{"formula": "cubic Li₃Bi", "sg": "Fm-3m", "case": "-1.5% axial strain in the [111] direction", "xc": "DFT-PBEsol", "remark": "without LO-TO splitting", "highest optical phonon frequency at Γ [cm^-1]": 341}
{"formula": "WMoN₂", "sg": "P-3m1", "case": "-1% (0001) biaxial strain", "xc": "DFT (LDA)", "electronic density of states near the Fermi level (within about 0.2 eV) [states/eV per atom]": 0.417, "average Fermi velocity [10⁵ m/s]": 7.727}